With PBE, we obtain for Cu₃VSe₂S₂ (No. 35) a highest zone-centre vibration of the computed cell of 424.2 cm⁻¹ and an energy of mixing from Cu3VS4 and Cu3VSe4 in the P-43m structure of -2.132 meV/atom.
With PBE, we obtain for Nowotny–Juza LiZnAs a highest zone-centre vibration of the computed cell of 354.1 cm⁻¹.
Calculations on Cs2AgVO4 (Cmc21) with PET-OMAD-S+D3(BJ) (machine-learned potential) yield a highest zone-centre vibration of the computed cell of 827.3 cm⁻¹.
Calculations on BaCaCu₄O₄ (No. 119) with rigid-ion Morse (force field) (remark: doubtful: it relaxed to a cell whose proportions differ from the given one's by over 8%) yield a highest zone-centre vibration of the computed cell of 681.1 cm⁻¹.
Calculations on GaB₃Sb₂P₂ (No. 35) with WC yield a highest zone-centre vibration of the computed cell of 632.6 cm⁻¹ and an energy of mixing from GaB3P4 and GaB3Sb4 in the P-43m structure of 99.25 meV/atom.
With SevenNet-l3i5 (machine-learned potential), we obtain for Sr₃Ca₃Nb₂O₈ (No. 69) a highest zone-centre vibration of the computed cell of 488.1 cm⁻¹ and an energy of mixing from Ca3NbO4 and Sr3NbO4 in the Pm-3m structure of 24.36 meV/atom.
With PBE, we obtain for In3Sn (I4/mmm) a highest zone-centre vibration of the computed cell of 101.6 cm⁻¹.
With MACE-MPA-0 (machine-learned potential), we obtain for CsRbSnClI₅ (No. 44) a highest zone-centre vibration of the computed cell of 245.2 cm⁻¹.
With PBEsol, we obtain for WTeMo₂O₁₂ (No. 8) a highest zone-centre vibration of the computed cell of 1017 cm⁻¹.
With PET-OMat-S (machine-learned potential), we obtain for ordered Al₀.₇₅In₀.₂₅N (No. 215) a highest zone-centre vibration of the computed cell of 675.3 cm⁻¹ and an energy of mixing from AlN and InN in the F-43m structure of 58.67 meV/atom.
Calculations on BaSrZrTiO₆ (No. 216) with PBEsol yield a highest zone-centre vibration of the computed cell of 808.1 cm⁻¹, a shear modulus (Hill average) of 100.0 GPa, a Young's modulus (Hill average) of 251.8 GPa, a Poisson's ratio (Hill average) of 0.258, a longitudinal speed of sound in a polycrystal of 7.281 km/s and a transverse speed of sound in a polycrystal of 4.157 km/s.
Calculations on α-quartz GeO2 (P3221) with rigid-ion Morse (force field) yield a highest zone-centre vibration of the computed cell of 1041 cm⁻¹.
With PBE, we obtain for a sheet of MgZnCl4 a highest zone-centre vibration of the computed cell of 340.3 cm⁻¹.
With PBEsol, we obtain for ordered Ga₀.₅Al₀.₅N (No. 166) a highest zone-centre vibration of the computed cell of 684.5 cm⁻¹.
Calculations on Na3LiCl4 (P-43m) with PBE yield a highest zone-centre vibration of the computed cell of 295.4 cm⁻¹.
With r2SCAN, we obtain for Ta3WC4 (Pm-3m) a highest zone-centre vibration of the computed cell of 625.9 cm⁻¹.